Compound, Case, Functional, Remark, C_Q(¹⁷O) [MHz]
amorphous InGaZnO4 (a-InGaZnO4), "O atom (bonded to 1 In, 1 Ga and 1 Zn at 1.80 to 2.18 Å), pristine structure from quench run 2", HSE06 on r2SCAN geometries, such values missed their lab check; a learned potential made the glass, 5.80